Relaxed structures from a DFT study of the gas-phase protolysis Ir(Me-amd)(CO)2 + HI → IrI(CO)2 + HMe-amd; HMe-amd: N,N'-dimethylacetamidine, Me-amd: N,N'-dimethylacetamidinate

They can include metastable forms and fragments. Learned potentials proposed many of the starting structures.

The products' complex (6 C, 10 H, 1 I, 1 Ir, 2 N and 2 O atoms, singlet), relaxed in ωB97X-D3(BJ):
22
pbc="F F F"
Ir -0.665 1.623 1.335
C 0.619 -1.076 1.908
H 1.682 -1.367 1.858
H -0.005 -1.983 1.935
H 0.46 -0.535 2.848
N 0.24 -0.201 0.802
C 0.297 -0.619 -0.425
C 0.754 -2.003 -0.791
H -0.113 -2.683 -0.765
H 1.5 -2.379 -0.082
H 1.182 -2.032 -1.8
N -0.093 0.202 -1.42
C -0.354 -0.206 -2.789
H -0.781 0.653 -3.321
H 0.571 -0.498 -3.311
H -1.078 -1.035 -2.846
C 0.992 2.443 1.497
O 2.021 2.945 1.581
C -1.588 3.173 1.807
O -2.161 4.12 2.089
I -2.962 0.39 0.988
H -0.518 1.066 -1.1

The reactants' complex (6 C, 10 H, 1 I, 1 Ir, 2 N and 2 O atoms, singlet), relaxed in ωB97X-D3(BJ):
22
pbc="F F F"
Ir -0.572 0.719 -1.384
C -2.103 -0.966 0.939
H -2.21 -0.955 2.036
H -1.802 -1.982 0.627
H -3.092 -0.753 0.509
N -1.166 0.038 0.486
C 0.054 0.204 0.993
C 0.579 -0.472 2.219
H 1.368 0.124 2.695
H 1.009 -1.442 1.92
H -0.222 -0.658 2.946
N 0.762 0.99 0.185
C 2.196 1.156 0.266
H 2.495 2.006 -0.364
H 2.521 1.375 1.295
H 2.735 0.258 -0.088
C -2.052 0.303 -2.459
O -2.971 0.03 -3.081
C 0.34 1.486 -2.833
O 0.93 1.957 -3.69
I 1 -2.478 -1.507
H 0.2 -0.94 -1.71

The products' complex (6 C, 10 H, 1 I, 1 Ir, 2 N and 2 O atoms, singlet), relaxed in ωB97X-D3(BJ):
22
pbc="F F F"
Ir -0.415 -0.466 -2.107
C -1.788 -1.364 0.443
H -2.414 -0.909 1.226
H -1.356 -2.307 0.816
H -2.437 -1.611 -0.407
N -0.741 -0.461 -0.027
C 0.061 0.14 0.796
C 0.007 -0.017 2.29
H 0.006 0.966 2.782
H 0.905 -0.56 2.624
H -0.874 -0.578 2.615
N 1.02 0.952 0.303
C 2.148 1.457 1.064
H 2.749 2.091 0.399
H 1.817 2.078 1.909
H 2.794 0.648 1.443
C -1.711 0.84 -2.355
O -2.504 1.657 -2.498
C -0.04 -0.578 -3.93
O 0.202 -0.649 -5.044
I 1.459 -2.249 -1.636
H 1.111 0.921 -0.707
